Q: What does transition-state theory on HSE06-D3(BJ)//r²SCAN+rVV10 give for the etch step Cl2(g) → Cl (held as an anion, near the surface but with no covalent bond to it) + Cl (on a further Si and a further Si), with the surface's Si-Si parted (the first reaction of Cl2 near the Ge-Si back bond of (*Si)2(*SiCl)GeCl; Ge in place of the reacting Si atom) on Si(100)-(2×1):Cl with one Cl on each dimer atom (A = 1.18 nm² per surface cell) (remark: r2SCAN+rVV10 missed its lab check on barriers; another bond may react more easily)?
A: The log10 of the rate of passing over the activation barrier in s⁻¹ per available site, gas reactant at 1 Torr, 25 °C is -12.0, the log10 of the rate of passing over the activation barrier in s⁻¹ per available site, gas reactant at 1 Torr, 250 °C is -5.9, the log10 of the rate of passing over the activation barrier in s⁻¹ per available site, gas reactant at 1 Torr, 600 °C is -2.6, the log10 of the rate constant (s⁻¹) from the adsorbed state at 25 °C is -5.3 and the log10 of the rate constant (s⁻¹) from the adsorbed state at 250 °C is 1.8.

Q: What does transition-state theory on HSE06-D3(BJ)//r²SCAN+rVV10 with a ωB97M-V cluster correction give for the etch step H2O2(g) → H2O (near the surface, with no covalent bond to it) + O (on its neighbour Si and the site's own Ge), with the surface's Si-Ge (the named bond) parted (the first reaction of H2O2 near the Ge-Si dimer bond of (*Ge)2(*SiH)GeH) on Si0.5Ge0.5(100)-(2×1), with one H on each dimer atom (1.22 nm² cell) (remark: r2SCAN+rVV10 missed its lab check on barriers; another bond may react more easily; one random arrangement of the alloy)?
A: The log10 of the rate of passing over the activation barrier in s⁻¹ per available site, gas reactant at 1 Torr, 25 °C is -16.2, the log10 of the rate of passing over the activation barrier in s⁻¹ per available site, gas reactant at 1 Torr, 250 °C is -8.2, the log10 of the rate of passing over the activation barrier in s⁻¹ per available site, gas reactant at 1 Torr, 600 °C is -3.7, the log10 of the rate constant (s⁻¹) from the adsorbed state at 25 °C is -9.8 and the log10 of the rate constant (s⁻¹) from the adsorbed state at 250 °C is -0.5.

Task: estimate the transition-state theory on HSE06-D3(BJ)//r²SCAN+rVV10 result for the etch step (*O)2SiF2 + MeOH(g) → (*O)SiF2(OCH3) + *OH (MeOH breaking the Si-O back bond) on hydroxylated α-quartz SiO$_{2}$(0001) (9.7 geminal silanols/nm²) (1.44 nm² slab model) (remark: r2SCAN+rVV10 missed its lab check on barriers; a higher saddle may lie on the way).
Answer: log₁₀[r(1 Torr, 250 °C)/s⁻¹] for reaction from the gas phase (r per free site) -4.9, log₁₀[r(1 Torr, 600 °C)/s⁻¹] for reaction from the gas phase (r per free site) -2.5, log10 of the rate constant in s⁻¹ for reaction from the adsorbed state at 25 °C -10.2, log10 of the rate constant in s⁻¹ for reaction from the adsorbed state at 250 °C -1.0 and log10 of the rate constant in s⁻¹ for reaction from the adsorbed state at 600 °C 3.9